First-principles data

compound & space group & method & remark & formation energy per atom [eV/atom] \\
\hline
AuCdAlS$_3$ & No. 8 & SevenNet-0 (machine-learned potential) & - & -0.60 \\
ordered AlP$_{0.5}$As$_{0.25}$Sb$_{0.25}$ & No. 156 & r²SCAN & - & -0.53 \\
BeMg$_3$Te$_3$S & No. 8 & r²SCAN & - & -1.02 \\
CrPt$_5$ & No. 189 & HSE06 & not the ground state & -0.17 \\
Si$_2$CSn & No. 42 & PBEsol & - & 0.40 \\
CaGa$_4$P$_4$S & No. 160 & LDA & doubtful: it includes the strain energy of another functional's geometry & -0.64 \\
Na$_2$PbCdCl$_6$ & No. 146 & PBEsol+D3(BJ) & doubtful: it includes the strain energy of another functional's geometry & -1.48 \\
Sr$_2$SBr$_2$ & No. 166 & vdW-DF3-opt2 & - & -2.38 \\
TlGa$_3$Te$_4$S$_4$ & No. 1 & r²SCAN & - & -0.10 \\
ordered In$_{0.6}$Al$_{0.4}$As$_{0.6}$P$_{0.4}$ & No. 8 & PET-OMAD-S (machine-learned potential) & - & -0.30 \\
IrRhHgGa & F-43m & vdW-DF2 & - & 0.10 \\
ordered PbSe$_{0.8}$Te$_{0.2}$ & No. 12 & r2SCAN+rVV10 & doubtful: it includes the strain energy of another functional's geometry & -0.65 \\
Li$_5$HBr$_3$F & No. 8 & r²SCAN & - & -1.71 \\
CdHg3STe3 & R3m & HSE06 & - & -0.34 \\
Ba$_2$Bi$_2$O$_2$Te$_3$ & No. 12 & PBEsol & - & -1.42 \\
NbMo & No. 65 & r2SCAN-L & - & -0.08 \\
Zr$_3$N$_4$ & No. 166 & LAK & doubtful: it includes the strain energy of another functional's geometry & -1.72 \\
Mg$_2$NiAu$_3$ & No. 166 & HSE06 & - & -0.26 \\
Al$_2$ZrN$_2$ & No. 166 & PET-OMAD-S (machine-learned potential) & doubtful: it includes the strain energy of another functional's geometry & -1.15 \\
Li2PbGeSe2S2 & Fmm2 & r2SCAN+SOC & - & -0.87 \\
YScZnAg & No. 99 & HSE06 & doubtful: it includes the strain energy of another functional's geometry & -0.35 \\
Ba$_2$Ag$_5$BiSe$_3$S$_3$ & No. 8 & BEEF-vdW & - & -0.77 \\
Nb$_3$Mo$_5$ & No. 38 & PET-OMat-S (machine-learned potential) & - & -0.07 \\
ZrTi2Ru3 & P4/mmm & HSE06 & - & -0.93 \\